compound; symmetry; functional; inverse screening radius [Å⁻¹]
rhombohedral InSiTe3; R-3; a fit to the RPA's screening (on r²SCAN's bands); 1.17
triclinic Pb2B2O5; P1; a fit to the RPA's screening (on r²SCAN's bands); 1.32
calcite-type gallium borate; -; a fit to the RPA's screening (on r²SCAN's bands); 1.54
orthorhombic GaSiAs; Imm2; a fit to the RPA's screening (on r²SCAN's bands); 1.21